{"compound": "gas-phase dissociative ionization e⁻ + GaMe(NEt2) → GaMe⁺ + NEt2 + 2 e⁻", "method": "ωB97M-V//ωB97X-D3(BJ)", "remark": "not checked against measurements", "thermochemical threshold energy at 0 K [eV]": 9.24}
{"compound": "hydroxylated α-Al2O3(0001) slab carrying 15.3 bridging OH groups per square nanometer of surface", "system": "O atom (in CH3O3S; bonded to S; accepting 2 H bonds from O; one of 2 alike) of the adsorbed product of the step OH* + MeSO3H → O3SMe* + H2O, θ = 0.73 nm⁻²", "method": "HSE06 ΔSCF on r2SCAN+rVV10 geometries", "remark": "its lab check passed, but had no case like this; the product may have lower forms", "core-level O 1s binding energy (from the vacuum level of the adsorbate-free surface, calibrated to one measured line) [eV]": 536.22, "core-level O 1s binding-energy shift (relative to the substrate's own line) [eV]": 2.07}
{"compound": "Bi_In in free-standing monolayer InSe", "method": "hybrid DFT (HSE06)", "remark": "a lower bound, as the guest's own compounds aren't counted; not checked against measurements", "formation energy when neutral (In-rich, with Bi from solid Bi) [eV]": 1.74, "formation energy when neutral (Se-rich, with Bi from solid Bi) [eV]": 0.45}
{"compound": "ZnInGaO4", "space_group": "R3m", "system": "lead-on-zinc substitution", "method": "DD-RSH-CAM", "remark": "a further charge may be stable", "highest stable charge [e]": 2, "lowest stable charge [e]": 0.00}
{"compound": "aqueous [Fe(C4H5NO4)(H2O)3]⁺ ion", "system": "octahedral, sextet, ligand bound by 1 amine N and 2 carboxyl O; ligand, in any protonation state: L-aspartate", "method": "B3LYP-D4/C-PCM with 12 explicit outer waters", "mean bond length from Fe to the ligand's carboxyl O [Å]": 1.992, "mean bond length from Fe to the ligand's amine N [Å]": 2.142, "mean bond length from Fe to water [Å]": 2.055, "number of hydrogen bonds donated to the outer waters": 8, "number of hydrogen bonds accepted from the outer waters": 3}
{"compound": "a-Ga-Zn-O (cation ratio Ga:Zn = 1:1)", "system": "Ga atom (neighbours O at 1.84, 1.85, 1.87 and 1.89 Å; nearest metal Ga at 3.02 Å; 4.6 Å from the defect) at an O vacancy (charge +1; the missing O was bonded to 1 Ga and 2 Zn; nearest metals Ga at 1.6 Å, Zn at 1.9 Å, Zn at 1.9 Å, Zn at 3.4 Å and Zn at 3.5 Å)", "method": "DFT (r2SCAN)", "remark": "not checked against measurements; a learned potential made the glass; this method's Ga and In couplings were 30 to 70% too small in two measured radicals; the isotropic part lacks core polarization; this form is never the stable one in HSE06", "isotropic ⁶⁹Ga hyperfine coupling [MHz]": 83.0, "principal ⁶⁹Ga hyperfine value (smallest in size) [MHz]": 80.3, "principal ⁶⁹Ga hyperfine value (middle in size) [MHz]": 80.7, "principal ⁶⁹Ga hyperfine value (largest in size) [MHz]": 87.8}
{"compound": "monoclinic HfO2", "system": "aluminum-on-hafnium substitution, charge 0, spin 1/2, about C1 symmetry, nucleus: O with 1 Al at 1.85 Å and 2 Hf at 2.03 to 2.13 Å, 2.65 Å from the atom with the most spin", "method": "r2SCAN on HSE06 geometries", "remark": "a lower, rearranged state exists; in a test radical the isotropic part was over 25% off the all-electron value", "isotropic ¹⁷O hyperfine coupling a [MHz]": -10.5, "axial ¹⁷O hyperfine coupling b (A∥ = a + 2b) [MHz]": -9.50}
{"compound": "SiH2I2 adsorbate on the silicon-terminated (112) face of tetragonal-phase MoSi2", "method": "rev-vdW-DF2", "remark": "this method missed its lab check", "adsorption energy (negative if bound) [eV]": -0.64, "formation energy (against HI(g), SiH4(g) and H2(g)) [eV]": -1.97}